Computed values

RhSSe2Y4 [P2/m]
functional: DFT-r2SCAN
formation enthalpy: -1.78 eV atom⁻¹

C12H11NO3 [Pc]
functional: r²SCAN+rVV10
formation enthalpy: -0.25 eV atom⁻¹

kyawthuite (bismuth antimonate)
functional: DFT-r2SCAN
formation enthalpy: -1.45 eV atom⁻¹

AgSe2Br [P21/c]
functional: r²SCAN+rVV10
formation enthalpy: -0.20 eV atom⁻¹

CoCu2F8 [P-1]
functional: r²SCAN+U+rVV10
formation enthalpy: -1.77 eV atom⁻¹

MgSbSn [Cm]
functional: r²SCAN+rVV10
formation enthalpy: -0.20 eV atom⁻¹

AlIrMnO6 [P-31c]
functional: r²SCAN+U
formation enthalpy: -1.81 eV atom⁻¹

CuHfIr [Cmcm]
functional: DFT-r2SCAN
formation enthalpy: -0.68 eV atom⁻¹

NPtSc2Ti [P4/mmm]
functional: DFT-r2SCAN
formation enthalpy: -1.36 eV atom⁻¹

AlCu2Pt6 [P42/mnm]
functional: DFT-r2SCAN
formation enthalpy: -0.42 eV atom⁻¹

Ni2PdZn3Zr3 [P-62m]
functional: DFT-r2SCAN
formation enthalpy: -0.51 eV atom⁻¹

CdAm6Si2S14 [P3]
functional: DFT-r2SCAN
formation enthalpy: -1.57 eV atom⁻¹

CuAl5Se8 [P-42m]
functional: DFT-r2SCAN
formation enthalpy: -0.93 eV atom⁻¹

Y12Ga9Ge11 [Amm2]
functional: DFT-r2SCAN
formation enthalpy: -0.81 eV atom⁻¹

H2Na2Te [C2/c]
functional: DFT-r2SCAN
formation enthalpy: -0.65 eV atom⁻¹

Br6CsHgTl [P312]
functional: r²SCAN+rVV10
formation enthalpy: -0.87 eV atom⁻¹